DFT results

formula & case & theory & calculated Γ-point band gap (79-atom sheet supercell) [eV] \\
\hline
one C atom on a free-standing trigonal-prismatic (1H) MoS$_2$ monolayer with one missing S in each face at the closest possible spacing & where it lands & HSE06-D3(BJ) on r²SCAN+rVV10 geometries & 1.74 \\